1. S substituting for Co at the Σ5 (310)[001] symmetric tilt grain boundary in fluorite CoSi2, Co-site substitution, d = 0.3 Å from the GB plane, GB area per solute 0.89 nm²: DFT-r2SCAN (remark: not checked against measurements; a lower, rearranged form isn't counted) solute segregation energy, referenced to a substitutional site in bulk CoSi2 (negative values favour segregation) 0.22 eV
2. P substituting for Co at the coincidence interface of Si-terminated CoSi2(111) with N-terminated WC-type TaN(0001), one solute atom per 0.86 nm², matched at 7:12 surface cells, rotated by 10.9°, TaN strained by -2.2% and -2.2%: DFT-PBEsol (remark: not checked against measurements; an idealized interface, with no sites tried inside the TaN; a lower structure may exist; the clean interface may be only metastable) E_seg at the most stable segregation site, relative to a substitutional site in bulk CoSi2 (negative if bound) -0.50 eV